DFT results

InAsO4 [I41/amd] / hybrid DFT (HSE06) / mean electron effective mass: 0.26 m_e
YGaSe3 [P3m1] / DFT (LDA) (remark: doubtful: the gap is so narrow that the bands may be inverted) / mean electron effective mass: 0.15 m_e
trigonal HfSn<sub>2</sub>S<sub>5</sub>Se [P3m1, No. 156] / optPBE-vdW / mean electron effective mass: 0.49 m_e
cubic Sn<sub>6</sub>SiO<sub>8</sub> [F-43m, No. 216] / r²SCAN+rVV10 / mean electron effective mass: 0.46 m_e
Hf2TiS3Se3 [R3] / r²SCAN+rVV10 / mean electron effective mass: 0.65 m_e
tetragonal CaZnO<sub>2</sub> [P-4m2, No. 115] / DFT (r2SCAN) / mean electron effective mass: 0.29 m_e
tetragonal MgBeSe<sub>2</sub> [I-42d, No. 122] / DFT (r2SCAN) / mean electron effective mass: 0.38 m_e
monoclinic KSeBiS [Cm, No. 8] / hybrid DFT (HSE06) / mean electron effective mass: 0.42 m_e
In3Al2As5 [Imm2] / r²SCAN+D3(BJ) / mean electron effective mass: 0.07 m_e
tetragonal Mg<sub>2</sub>ZnHgS<sub>4</sub> [P-42m, No. 111] / PBEsol+U / mean electron effective mass: 0.18 m_e
monoclinic Tl<sub>2</sub>Cu<sub>6</sub>SeS<sub>3</sub> [Cm, No. 8] / hybrid DFT (HSE06) / mean electron effective mass: 0.38 m_e
MgScNO [Pmma] / BEEF-vdW / mean electron effective mass: 0.81 m_e
orthorhombic Ga<sub>4</sub>InSb<sub>5</sub> [Imm2, No. 44] / LAK / mean electron effective mass: 0.03 m_e
monoclinic ScGaBi<sub>2</sub>S<sub>6</sub> [Pm, No. 6] / DFT (PBEsol) / mean electron effective mass: 0.44 m_e
cubic Hf<sub>3</sub>TiRh<sub>4</sub>As<sub>4</sub> [P-43m, No. 215] / DFT (PBEsol) / mean electron effective mass: 0.34 m_e
monoclinic BaScCuTe<sub>3</sub> [P2<sub>1</sub>/m, No. 11] / DFT (r2SCAN) / mean electron effective mass: 0.55 m_e